formula	symmetry	system	method	remark	result	experiment
Co23B6	Fm-3m	neutral B vacancy, B-rich	DFT-r2SCAN	-	formation energy 1.44 eV	-
NH4BePO4	Pna21	(110) surface, ending in half a plane of O over 2 H, from the bulk band edges	DFT-r2SCAN	-	CBM depth below vacuum 0.75 eV	-
tetragonal MgBeSi2P4	I-4, #82	Be antisite on the Mg site, in the growth environment that most promotes this defect	r2SCAN with HSE06 band edges	-	energy of formation for net charge +2 with the electron chemical potential at the VBM 0.67 eV; energy of formation for net charge 0 with the electron chemical potential at the VBM -0.09 eV	-
orthorhombic K3NbSe4	Pnma, #62	Mn dopant on a Nb site	DFT-HSE06	-	acceptor ionization energy (0/1-) 1.18 eV; (0/1-) level's depth below the conduction band minimum 1.48 eV; (1-/2-) level relative to the valence band maximum 1.92 eV; (1-/2-) level's depth below the conduction band minimum 0.74 eV	-
tetragonal AgZn2InS4	I-42m, #121	(1 0 1) surface plane, outermost layer half a plane of Ag, subsurface S	DFT-r2SCAN	-	outward shift δz of outer Ag atoms with respect to mid-slab -0.79 angstrom	-
orthorhombic Sm3OsO7	Cmcm, #63	(1 0 1) surface plane, outermost layer half a plane of O, subsurface O and O	DFT-r2SCAN	-	outward shift δz of outer O atoms with respect to mid-slab -0.19 angstrom	-
CuNiCr4Se8	F-43m	(110) surface, ending in Cr2Se4 over CuNiCr2Se4 and, on the other side, ending in CuNiCr2Se4 over Cr2Se4	DFT-r2SCAN	-	average surface formation energy 0.83 J/m^2; average isotropic surface stress (positive = tensile) 0.3 N/m	-
tetragonal Ag2BeSnSe4	I-4, #82	neutral vacant Ag site, under Ag-rich growth conditions, 2a site at x = 0, y = 0, z = 0	r2SCAN+rVV10	-	formation energy 0.71 eV	-
bcc Tl	-	(1 1 0) surface plane, outermost layer Tl, subsurface Tl	DFT-r2SCAN	-	electron work function 3.70 eV	Tl (β, Im-3m): work function 3.78 eV (polycrystal, 533 K, photoemission)
rhombohedral La6WO12	R-3, #148	O self-interstitial, in the growth environment that most promotes this defect	r2SCAN with HSE06 band edges	-	defect formation energy with EF halfway between the VBM and CBM 1.12 eV	-
m-HfO2	-	defect pair of a C dopant on an O site and Cu at an interstitial site	DFT-HSE06	C_O–Cu_i(+7) may not be converged; C_O–Cu_i(+5) may not be converged; a level of C_O–Cu_i may be missing	(7+/5+) level relative to the valence band maximum 1.90 eV; (7+/5+) level's depth below the conduction band minimum 3.79 eV	-
CrPS4	C2/m	-	DFT-HSE06	-	calculated 1L band gap 2.28 eV	-
tetragonal KCdSb	P4/nmm, #129	Mn dopant on a Cd site	r2SCAN+rVV10 with HSE06 band edges	-	unpaired-spin count for q = 0 5	-
zinc-blende GaAs	-	defect pair of an O dopant on an As site and a Te dopant on an As site	DFT-HSE06	the host may rearrange around O_As–Te_As(0)	binding energy for EF = Ev + Eg/2 (isolated defects minus complex) 0.26 eV; binding energy for neutral pair from neutral constituents (isolated defects minus complex) 1.30 eV	-
orthorhombic Cs3IO5	Cmcm, #63	Sr dopant on a Cs site, Wyckoff position 8e at (0.27, 0, 0), chemical potentials fixed by the host's decomposition products	r2SCAN with HSE06 band edges	-	energy of formation for net charge +1 with the electron chemical potential at the VBM -1.22 eV; energy of formation for net charge 0 with the electron chemical potential at the VBM 1.56 eV; energy of formation for net charge -1 with the electron chemical potential at the VBM 4.68 eV	-
cerussite (PbCO3)	-	vacant O site, 8d (0.09, 0.04, 0.82), at the defect's most favourable chemical potentials	r2SCAN with HSE06 band edges	further charges may be stable	energy of formation for net charge +2 with the electron chemical potential at the VBM -3.04 eV; energy of formation for net charge +1 with the electron chemical potential at the VBM -0.37 eV; energy of formation for net charge 0 with the electron chemical potential at the VBM 2.05 eV	-
DyCu4Ag	F-43m	(110) surface, ending in DyCu2Ag over 2 Cu and, on the other side, ending in 2 Cu over DyCu2Ag	DFT-r2SCAN	-	average surface formation energy 1.65 J/m^2; average isotropic surface stress (positive = tensile) 0.9 N/m	-
arsenopyrite-type RuSbTe	P21/c, #14	As dopant on a Te site, in the growth environment that most promotes this defect	r2SCAN with HSE06 band edges	-	energy of formation for net charge 0 with the electron chemical potential at the VBM 0.92 eV; energy of formation for net charge -1 with the electron chemical potential at the VBM 0.93 eV	-
cubic ordered In0.75Ga0.25P	P-43m, #215	(2 1 0) surface plane, outermost layer half a plane of InGa, subsurface P	DFT-r2SCAN	-	specific surface energy 1.02 J/m^2	-
lithium niobite (LiNbO2)	-	(10-11) surface plane, outermost layer Li, subsurface Nb and, on the other side, outermost layer Nb, subsurface O	DFT-r2SCAN	-	average surface formation energy 2.02 J/m^2; average isotropic surface stress (positive = tensile) 1.8 N/m	-
tetragonal ZnIn2SnP4	I-42m, #121	Sn antisite on the In site, in the growth environment that most promotes this defect	r2SCAN with HSE06 band edges	-	energy of formation for net charge +1 with the electron chemical potential at the VBM -0.76 eV; energy of formation for net charge 0 with the electron chemical potential at the VBM 0.69 eV	-
Rb2TbScTe4	P2/m	Mg on Tb's site, in the growth that favours it most	r2SCAN+rVV10 with HSE06 band edges	further charges may be stable	defect formation energy with EF halfway between the VBM and CBM 0.12 eV	-
tetragonal YBi(PO4)2	I-4m2, #119	Bi self-interstitial, in the growth environment that most promotes this defect	r2SCAN with HSE06 band edges	further charges may be stable	energy of formation for net charge -3 with the electron chemical potential at the VBM 21.96 eV	-
monoclinic InSbS	C2/m, #12	Cl dopant on a S site	DFT-HSE06	further charges may be stable	(1+/1-) level relative to the valence band maximum 1.13 eV; (1+/1-) level's depth below the conduction band minimum 0.28 eV	-